Computed values

We ran r²SCAN+rVV10 on KAlS<sub>2</sub> (I-42d, #122) and found that its computed direct gap E<sub>g</sub>^dir is 4.36 eV.
We ran GGA-PBE on BaMnF4 (Cmc21) and found that its computed direct gap E<sub>g</sub>^dir is 2.71 eV.
When YGa<sub>3</sub>Al<sub>4</sub>O<sub>12</sub> (Pmmn, #59) (treated as non-magnetic) is calculated with r²SCAN, the computed direct gap E<sub>g</sub>^dir is 4.20 eV.
When BeCO3 (C2221) is calculated with r²SCAN0, the computed direct gap E<sub>g</sub>^dir is 8.81 eV and the mass per unit volume is 2.44 g/cm3.
When Rb<sub>2</sub>PtO<sub>2</sub> (Immm, #71) (treated as non-magnetic) is calculated with r²SCAN, the computed direct gap E<sub>g</sub>^dir is 1.90 eV.
When MnCO3·2H2O (C2/c, #15) is calculated with r²SCAN+U+rVV10, the computed direct gap E<sub>g</sub>^dir is 4.09 eV.
When P<sub>2</sub>Se<sub>2</sub>S (Cmc2<sub>1</sub>, #36) is calculated with HSE06+D3, the computed direct gap E<sub>g</sub>^dir is 2.09 eV, the mass per unit volume is 3.43 g/cm3 and the energy above the lowest-energy combination of other phases is 63 meV per atom.
When Cs<sub>4</sub>SnF<sub>6</sub> (Cm, #8) is calculated with r²SCAN+rVV10, the computed direct gap E<sub>g</sub>^dir is 4.01 eV.